Simulation summary

Al3PSb2 (P3m1, no. 156) by PBEsol+D3 => calculated smallest valence-to-conduction band gap at the same k-point 0.271 eV
MgZnSe2 (R3m, no. 160), at a pressure of 6 GPa by DFT-LDA => calculated smallest valence-to-conduction band gap at the same k-point 1.761 eV